Computed values

compound  space group  functional  remark  magnetic moment per atom [μB/atom]
Tl3InCl4  Im-3m  r2SCAN+rVV10  -  0.00
indium zirconium bromide In2ZrBr6  I4/m  r2SCAN+rVV10  -  0.00
Th-Rh compound ThRh2  P63/mmc  PBE  -  0.00
CaBe2Ge2-type LaPt2Ge2  -  r2SCAN  -  0.00
copper zinc aluminum telluride CuZn2AlTe4  Pnma  r2SCAN+rVV10  -  0.00
YAlO3  Pnma  r2SCAN+rVV10  -  0.00
sodium barium molybdenum oxide NaBa2MoO6  R3m  r2SCAN+U  the magnetic order is undecided  0.10
rubidium rhodium bismuth antimonide RbRh2BiSb  I4mm  PBE  -  0.00